Computed values

1. Cu₃Pt₂Mo₃ in P-4m2, Ir-on-Pt substitution (IrPt) (next to 8 Cu and 4 Mo), site fraction 1/8: HSE06 density of states within about 0.4 eV of the Fermi level 0.437 states/eV per atom
2. Au₅InSb₂ in P2₁/m, Pb-on-In substitution (PbIn), site fraction 1/4: SOGGA (remark: doubtful: it includes the strain energy of another functional's geometry) substitution energy 0.39 eV
3. Bi₂In₃SbS₆ in Cm: r2SCAN+rVV10 shear modulus (Hill average) 8.58 GPa, Young's modulus (Hill average) 23.54 GPa, Poisson's ratio (Hill average) 0.372
4. TiNi₆SiGe₃ in P-6m2: LDA density of states within about 0.4 eV of the Fermi level 0.596 states/eV per atom
5. AlFe₂ in P-3m1, (0001) slab, d_slab = 5.1 Å: GGA-PBEsol surface energy 2.83 J/m2
6. CdI2-type silicon disulfide in P-3m1, Mg-on-Si substitution (MgSi), 11.1% Mg doping: HSE06 theoretical widest gap near the Fermi level 2.139 eV, theoretical gap between filled and empty levels 0.000 eV
7. Cu₂NiPd₃ in P4/mmm, neutral Pd vacancy (VPd) (next to 8 Cu), 24 atoms per supercell: HSE06 net spin moment of the cell 6.114 μB, largest spin moment on one atom 1.394 μB
8. Ag₆Pd₇ in R-3m, (10-11) slab, d_slab = 4.4 Å: HSE06 theoretical band gap 0.00 eV
9. Ta4Nb4CN3 in P3m1, neutral N vacancy (site 2 of 3), 48-atom cell, from the pure elements: BEEF-vdW (remark: doubtful: it includes the strain energy of another functional's geometry) formation energy 2.72 eV
10. Mg2MnI6 in P-31m: HISS net magnetic moment 0.56 μB/atom
11. FeCo4Ga3 in R-3m, neutral Fe vacancy, 32-atom cell, from the pure elements: r²SCAN (remark: doubtful) formation energy 2.42 eV
12. NiCaAsN in P4/nmm: MACE-MPA-0 (machine-learned potential) bulk modulus 109 GPa
13. CuPtCo in I4mm, (100) slab, d_slab = 5.3 Å: HSE06 net magnetic moment 0.82 μB/atom
14. Sc2AuAl3 in R-3m, neutral C interstitial, 24-atom cell: GGA-PBEsol density of states within about 0.4 eV of the Fermi level 0.594 states/eV per atom
15. MnK₂Cl₄Br₂ in I4/mmm: LDA (remark: doubtful: it includes the strain energy of another functional's geometry) formation energy -1.52 eV/atom
16. ZnAlSbTe in R3m: LAK (remark: doubtful: it includes the strain energy of another functional's geometry) formation energy -0.41 eV/atom